Simulation summary

Calculations on cyclo[CH(SiI2)CHCHCHCH]* decomposition to adsorbed cyclopentadienyl and SiI2* over Si-terminated tetragonal MoSi2(112) with r2SCAN+rVV10//rev-vdW-DF2 (remark: the same calculation in rev-vdW-DF2 missed its lab check; the surface itself rearranges) yield a transition-state energy relative to the adsorbed reactant of 1.28 eV.
With r2SCAN+rVV10//rev-vdW-DF2, we obtain for CH2NH2(a) → CHNH2(a) + H(a) on the Mo(111) facet (remark: the same calculation in rev-vdW-DF2 missed its lab check) a transition-state energy relative to the adsorbed reactant of 0.69 eV.
With RPBE//rev-vdW-DF2, we obtain for the reaction Ir(acac)3* → Ir(CH3C(O)CC(CH3)O)(acac)2* + H* on Ir(111) precovered with 5.0 O per nm² (1.61 nm² cell, acac: acetylacetonate) (remark: the reactant is unbound in this method, so this means little) a transition-state energy relative to the adsorbed reactant of 0.99 eV.
Calculations on the reaction CH2NH2* → CH2NH* + H* on Ru(0001) with rev-vdW-DF2 (remark: this method missed its lab check) yield a transition-state energy relative to the adsorbed reactant of 1.08 eV.
Calculations on the reaction Ti(CH3NCH2)(N(CH3)2)* → Ti(N(CH3)2)* + CH3NCH2* on Si-terminated C54-TiSi2(111) with optB88-vdW//rev-vdW-DF2 (remark: the same calculation in rev-vdW-DF2 missed its lab check) yield a transition-state energy relative to the adsorbed reactant of 0.68 eV.
With optB88-vdW//rev-vdW-DF2, we obtain for SiH2Cl2(a) → SiH2Cl(a) + Cl(a) on the Cu(111) facet (remark: the same calculation in rev-vdW-DF2 missed its lab check) a transition-state energy relative to the adsorbed reactant of 0.43 eV and a transition-state energy referenced to the vapor-phase reactant of 0.07 eV.
With r2SCAN+rVV10//rev-vdW-DF2, we obtain for the formation of MoI* and I* from MoI2* on the Mo/N-terminated β-Mo2N(001) slab (remark: the same calculation in rev-vdW-DF2 missed its lab check; the program warned about an electronic state) a transition-state energy relative to the adsorbed reactant of 0.11 eV.
With rev-vdW-DF2, we obtain for the H-elimination step cyclo[CCHCH(O)CHCHCH]* → cyclo[CCCH(O)CHCHCH]* + H* on an Rh(211) slab (remark: this method missed its lab check) a transition-state energy relative to the adsorbed reactant of 0.27 eV.
Calculations on loss of one H atom from adsorbed CH3CHCH2 to the surface, forming CH2CHCH2* and H*, on Al-terminated CuAl2(001) (θ phase) with r2SCAN+rVV10//rev-vdW-DF2 (remark: the same calculation in rev-vdW-DF2 missed its lab check) yield a transition-state energy relative to the adsorbed reactant of 1.60 eV and a transition-state energy referenced to the vapor-phase reactant of 0.29 eV.
Calculations on the reaction CH3C(CH)O* → CH3C(C)O* + H* on Ni(111) with RPBE//rev-vdW-DF2 yield a transition-state energy relative to the adsorbed reactant of 0.67 eV.
With optB88-vdW//rev-vdW-DF2, we obtain for the reaction CH3CH* → CH3C* + H* on Ni-terminated δ-Ni2Si(100) (axes b < a < c) (remark: the same calculation in rev-vdW-DF2 missed its lab check) a transition-state energy relative to the adsorbed reactant of 0.84 eV.
Calculations on the reaction RuO4* → RuO3* + O* on Al-terminated RuAl(100) with RPBE//rev-vdW-DF2 (remark: the surface itself rearranges; the barrier may be too low, as DFT didn't follow the whole path) yield a transition-state energy relative to the adsorbed reactant of 0.73 eV.